rev-vdW-DF2 gives a bilayer of H-MoSTe (Te-Mo-S from the bottom) on WSe2 in AbA BcB stacking (sites labeled bottom to top, uppercase for anions and lowercase for cations, strained to the same lattice parameter) (remark: not checked against measurements) an electrostatic potential step (vacuum above minus below) of -1405.7 mV, an interlayer shear mode of rigid layers of 14.5 cm-1 and an interlayer breathing mode of rigid layers of 26.7 cm-1.

rev-vdW-DF2 gives a 0°-aligned WSe2/WSe2 bilayer (bottom layer AbA, top layer BcB) (vertical pressure Pz = 8 GPa, site labels in bottom-up order, uppercase anions) (remark: not checked against measurements) an electrostatic potential step (vacuum above minus below) of -129.6 mV, an interlayer shear mode of rigid layers of 29.1 cm-1, an interlayer breathing mode of rigid layers of 51.4 cm-1, a splitting of the top two valence bands at K of 164 meV and a mean electrostatic potential at the upper layer's atoms minus the lower's of -125.9 mV.